With r²SCAN, we obtain for the monoclinic Y2NiGe(010) surface in P21/m (4.1 Å film) an ionisation energy of 3.01 eV.
Calculations on the monoclinic Cs2BaI4(010) surface in C2/m (10.1 Å film) with r²SCAN yield an ionisation energy of 5.86 eV.
Calculations on the (11-20) surface of RbK5As2 in P3m1 (5.8 Å film) with r²SCAN yield an ionisation energy of 1.85 eV.
With AM05, we obtain for the rhombohedral Cd4ZnSe2Te3(11-20) surface in R3m (8.8 Å film) an ionisation energy of 5.44 eV.
With HSE12s, we obtain for a (111) slab of cubic dimagnesium carbide (Mg2C) in Fm-3m (12.5 Å film) an ionisation energy of 3.21 eV.
Calculations on the (11-20) surface of SrCu2Sn in R-3m (4.4 Å film) with r²SCAN yield an ionisation energy of 3.50 eV.
With optB86b-vdW, we obtain for a (010)-cut slab of Ga3PAs2 (about 10 Å thick ({10-10} on the underlying hexagonal axes), with Sb for the outermost As) an ionisation energy of 4.07 eV.
With MS1, we obtain for a Br substitutional on Cl (Br(Cl)) in a sheet of SbSeCl (1 in 12) (remark: doubtful) an ionisation energy of 5.89 eV.
Calculations on the tetragonal AuInTe2(001) surface in I-42m (13.8 Å film) with LDA yield an ionisation energy of 5.83 eV.
Calculations on the orthorhombic Cu2HgGeS2Te2(110) surface in Fmm2 (5.8 Å film) with SG4 yield an ionisation energy of 5.40 eV.
Calculations on an isolated sheet of monoclinic Sn3Ge2S2Se8 in Cm (1 layer) with LDA (remark: doubtful) yield an ionisation energy of 6.04 eV.
Calculations on the tetragonal Al2SbBi(110) surface in I-42d (17.7 Å film) with r²SCAN+rVV10 yield an ionisation energy of 4.78 eV.
With PBEsol, we obtain for the orthorhombic Ba2SrS3(010) surface in Immm (9.3 Å film) an ionisation energy of 4.34 eV.
With r²SCAN, we obtain for a sheet of RhSeI in P21/m (2 layers) an ionisation energy of 5.31 eV.
Calculations on an isolated sheet of monoclinic WMoS2Te2 in P2/m (3 layers) with HISS (remark: doubtful) yield an ionisation energy of 4.20 eV.
Calculations on the tetragonal SrGaAlSe4(100) surface in P4/nbm (7.7 Å film) with HISS yield an ionisation energy of 7.10 eV.